DFT results

We ran r2SCAN on La₃YSc₄S₁₂ (space group Pm) and found that its volumetric mass density is 3.950 g/cm3, its avg. NN distance rNN is 2.607 Å, its cell parameter a is 6.538 Å, its cell length b is 9.609 Å, its lattice constant c is 7.162 Å and its angle between the a and c axes of the conventional cell is 90.32 degrees.
When RuRhAl (space group Cmcm) is calculated with r2SCAN, the volumetric mass density is 9.238 g/cm3, the avg. NN distance rNN is 2.530 Å, the cell parameter a is 4.248 Å, the cell length b is 8.690 Å, the lattice constant c is 4.498 Å and the mean Rh-site bond distance (CN = 14) is 2.794 Å.